Computed values

W$_2$Mo$_3$S$_5$Se$_5$ (space group No. 8)
functional: rVV10
remark: doubtful
CBM effective mass: 0.69 m_e

RbLiPdF$_6$ (space group No. 149)
functional: r²SCAN+D3(BJ)-ATM
remark: doubtful
CBM effective mass: 6.61 m_e

InGaSe$_3$ (space group No. 36), freestanding sheet, 2 monolayers
functional: r²SCAN+rVV10
CBM effective mass: 0.19 m_e

Bi3SbSe8 (space group P1)
functional: r²SCAN+D3(BJ)
CBM effective mass: 0.19 m_e

Ga$_2$S$_3$ (space group No. 36)
functional: r²SCAN+D3(BJ)
remark: doubtful
CBM effective mass: 0.59 m_e

Y$_4$ScAlO$_9$ (space group No. 14)
functional: PBEsol
CBM effective mass: 0.56 m_e

Na$_2$InGaS$_4$ (space group No. 82)
functional: HSEsol
CBM effective mass: 0.28 m_e

Li$_2$TlICl$_2$ (space group No. 121)
functional: HSE06
CBM effective mass: 0.56 m_e

Sn5PbO8 (space group P-1)
functional: LDA
remark: doubtful
CBM effective mass: 0.65 m_e

TlCrO2Cl2 (space group Pmm2)
functional: LDA+U
CBM effective mass: 0.46 m_e

As$_4$Te$_3$S$_3$ (space group No. 8)
functional: rev-vdW-DF2
remark: doubtful
CBM effective mass: 0.21 m_e

Sb$_2$S$_2$Te (space group No. 160), freestanding sheet, layer number N = 1
functional: PBEsol+D3(BJ)-ATM
CBM effective mass: 0.13 m_e

KAuCdS$_2$ (space group No. 13)
functional: r²SCAN+rVV10
CBM effective mass: 0.42 m_e

MgS (space group No. 8)
functional: AM05
CBM effective mass: 0.26 m_e

SbNSe (space group No. 14)
functional: HSE06+D3(BJ)
remark: doubtful
CBM effective mass: 0.61 m_e

KSrSb (space group P63/mmc)
functional: HISS
remark: doubtful
CBM effective mass: 0.32 m_e

Hf3Zr2S5Se5 (space group Cm)
functional: r²SCAN+D3(BJ)
remark: doubtful
CBM effective mass: 0.56 m_e

Hf2PtNiSi2 (space group R3m)
functional: HSE06
CBM effective mass: 0.99 m_e

Sc2LiAgHf2Se8 (space group Imm2)
functional: r2SCAN
CBM effective mass: 0.44 m_e

CaAgTeCl (space group No. 12)
functional: rev-vdW-DF2
CBM effective mass: 0.25 m_e

PbGe4SeSTe3 (space group Cm)
functional: r2SCAN
CBM effective mass: 0.30 m_e

Sn$_3$ZnO$_4$ (space group No. 38), freestanding sheet, layer number N = 1
functional: BEEF-vdW
CBM effective mass: 2.03 m_e

CdHg$_2$Zn$_2$Te$_5$ (space group No. 5)
functional: r2SCAN
CBM effective mass: 0.05 m_e

sodium tin tribromide (space group Cmc2_1), ultrathin sheet, 2-layer
functional: rVV10
CBM effective mass: 0.40 m_e

TlMnAsI$_6$ (space group No. 149)
functional: r2SCAN
CBM effective mass: 0.62 m_e

CsMgP (space group No. 129)
functional: LDA
remark: doubtful: the result may owe much to the strain of another method's geometry
CBM effective mass: 0.17 m_e

InAl$_4$As$_2$Sb$_3$ (space group No. 8)
functional: PBEsol
remark: doubtful
CBM effective mass: 0.25 m_e

Sr5PbTe6 (space group P-31m)
functional: N12
CBM effective mass: 0.79 m_e

BaPdO$_3$ (space group No. 186)
functional: LDA
CBM effective mass: 1.50 m_e

Au$_2$AlGaGe$_2$Se$_8$ (space group No. 5)
functional: r2SCAN
CBM effective mass: 0.14 m_e

CaMgAgGaSe$_4$ (space group No. 82)
functional: r2SCAN
CBM effective mass: 0.20 m_e

Na$_3$GaI$_4$ (space group No. 139)
functional: r2SCAN
CBM effective mass: 0.30 m_e